We ran r²SCAN on As on Al's site in α-Al2O3 (R-3c) (net spin 0 μB at charge 0 and 1 μB at charge -1) (remark: such values missed their lab check) and found that its emission width at 0 K (hole capture at charge -1) is 0.61 eV. When lutetium incorporated on the hafnium sublattice next to an oxygen vacancy (Lu_Hf–V_O) in monoclinic HfO₂ (P2₁/c, monoclinic) (3-coordinate O site, mean O–Hf bond length 2.08 Å, spin-only moments 1 μB (charge 0) and 0 μB (charge -1)) is calculated with DD-r²SCAN (remark: the host also self-traps holes; such values missed their lab check), the emission width at 0 K (hole capture at charge -1) is 0.48 eV. We ran r²SCAN on Ca on Al's site next to a vacancy of N in wurtzite AlN (P63mc) (net spin 0 μB at charge 0 and 1 μB at charge -1) (remark: such values missed their lab check) and found that its emission width at 0 K (hole capture at charge -1) is 0.53 eV.